We ran DFT-PBEsol on Ba-doped SrTiO₃ perovskite (1 Ba replacing Sr per 4 f.u.) ((001) film at +1% biaxial strain, space group Pmm2) (remark: not checked against measurements; for one orientation of the dopants; its symmetry isn't settled) and found that its deformation energy vs. the unstressed lattice is 6.5 meV per formula unit and its avg. in-plane stress (tensile +, compressive −) is 1.9 GPa.

We ran r²SCAN+rVV10 on CaTiO₃ with the perovskite structure (P1 phase, (001) film, biaxial strain of +1%) (remark: not checked against measurements) and found that its deformation energy vs. the unstressed lattice is 13.5 meV per formula unit and its avg. in-plane stress (tensile +, compressive −) is 3.3 GPa.

When perovskite SrTiO3 with 3 Ba for Sr in 4 formula units (lowest arrangement found, (001) film clamped to the lattice of SrMoO3, space group Pm) is calculated with DFT-PBEsol (remark: not checked against measurements; for one orientation of the dopants), the deformation energy vs. the unstressed lattice is 0.6 meV per formula unit, the avg. in-plane stress (tensile +, compressive −) is -0.5 GPa and the externally imposed biaxial lattice strain (tension taken as positive) is -0.37 %.

When rutile-type TiO₂ with 1 substitutional Al on the Ti sublattice and 1 interstitial H per 8-formula-unit cell ((101) film strained to lattice-match MoO₂, minimum-energy configuration among those sampled, P1 space group) is calculated with DFT-PBEsol (remark: not checked against measurements; for one orientation of the dopants), the deformation energy vs. the unstressed lattice is 81.7 meV per formula unit, the avg. in-plane stress (tensile +, compressive −) is 8.8 GPa, the in-plane strain imposed via the basal lattice parameter (positive = tensile) is 5.64 % and the in-plane strain εc imposed through lattice constant c (tensile > 0) is -5.50 %.

We ran r²SCAN+rVV10 on RP-structured Ba₂ZrO₄ ((001) film, +2% epitaxial strain, P42/ncm structure) (remark: not checked against measurements) and found that its deformation energy vs. the unstressed lattice is 66.7 meV per formula unit and its avg. in-plane stress (tensile +, compressive −) is 4.3 GPa.

We ran r²SCAN+rVV10 on the rutile polymorph of TiO₂ ((001) film, -3% epitaxial strain, P42/mnm structure) (remark: not checked against measurements) and found that its deformation energy vs. the unstressed lattice is 72.1 meV per formula unit and its avg. in-plane stress (tensile +, compressive −) is -13.0 GPa.

We ran DFT-PBEsol on NaTaO₃ with the perovskite structure (film orientation (001), biaxial strain -1%, space group Pnma (No. 62)) (remark: not checked against measurements) and found that its deformation energy vs. the unstressed lattice is 11.5 meV per formula unit and its avg. in-plane stress (tensile +, compressive −) is -2.8 GPa.

When RP-structured Ca₃Zr₂O₇ ((001) film at +2% biaxial strain, space group Cmc21) is calculated with r²SCAN+rVV10 (remark: not checked against measurements), the deformation energy vs. the unstressed lattice is 135.8 meV per formula unit and the avg. in-plane stress (tensile +, compressive −) is 5.2 GPa.

We ran DFT (LDA) on Hf-doped SrTiO₃ perovskite (1 Hf replacing Ti per 4 f.u.) ((001)-oriented film, in-plane lattice parameters fixed to those of SrVO₃, space group P4) (remark: not checked against measurements; for one orientation of the dopants) and found that its deformation energy vs. the unstressed lattice is 88.4 meV per formula unit, its avg. in-plane stress (tensile +, compressive −) is -9.4 GPa and its externally imposed biaxial lattice strain (tension taken as positive) is -3.25 %.

When Sc-doped rutile TiO₂ with 2 Sc replacing Ti and 1 O vacancy per 8 formula units (most stable candidate in the search, +2% biaxially strained (110) layer with monoclinic Cm symmetry) is calculated with DFT-PBEsol (remark: not checked against measurements; for one orientation of the dopants), the deformation energy vs. the unstressed lattice is 38.0 meV per formula unit and the avg. in-plane stress (tensile +, compressive −) is 8.9 GPa.

We ran r²SCAN+rVV10 on CaZrO₃ with the perovskite structure ((001) film, +1% epitaxial strain, P21/m structure) (remark: not checked against measurements) and found that its deformation energy vs. the unstressed lattice is 13.3 meV per formula unit and its avg. in-plane stress (tensile +, compressive −) is 3.3 GPa.

When rock-salt-structured MgO with Mg-site Be substitution (1 in 16 f.u.) ((001) film coherently strained to NbN, space group Cm) is calculated with DFT (LDA) (remark: not checked against measurements), the deformation energy vs. the unstressed lattice is 77.7 meV per formula unit, the avg. in-plane stress (tensile +, compressive −) is 12.0 GPa and the externally imposed biaxial lattice strain (tension taken as positive) is 5.11 %.

When Ca-doped SrTiO₃ perovskite (4 Ca replacing Sr per 8 f.u.) (single SQS, (110) film coherently strained to SrRuO₃, space group P1) is calculated with r²SCAN+rVV10 (remark: not checked against measurements; the perovskite cell's tilts and polarity may come from its cation order; functionals give different space groups; for one orientation of the dopants), the deformation energy vs. the unstressed lattice is 21.9 meV per formula unit.

We ran DFT-PBEsol on rutile TiO2 with 1 Ge for Ti in 8 formula units ((001) film at 0% biaxial strain, space group C2/m) (remark: not checked against measurements) and found that its deformation energy vs. the unstressed lattice is 0.0 meV per formula unit and its avg. in-plane stress (tensile +, compressive −) is 0.0 GPa.

We ran DFT (LDA) on La-doped rutile TiO₂ with 2 La replacing Ti and 1 O vacancy per 8 formula units ((110) film strained to lattice-match SnO₂, minimum-energy configuration among those sampled, P1 space group) (remark: not checked against measurements; the rutile cell is probably only metastable; the rutile cell is partly reconstructed; for one orientation of the dopants) and found that its deformation energy vs. the unstressed lattice is 81.5 meV per formula unit, its avg. in-plane stress (tensile +, compressive −) is -3.5 GPa, its in-plane strain imposed via the basal lattice parameter (positive = tensile) is -4.77 % and its in-plane strain εc imposed through lattice constant c (tensile > 0) is 5.28 %.

We ran DFT-PBEsol on perovskite CaHfO3 ((001) film at -3% biaxial strain, space group P21/m) (remark: not checked against measurements) and found that its deformation energy vs. the unstressed lattice is 124.4 meV per formula unit and its avg. in-plane stress (tensile +, compressive −) is -10.9 GPa.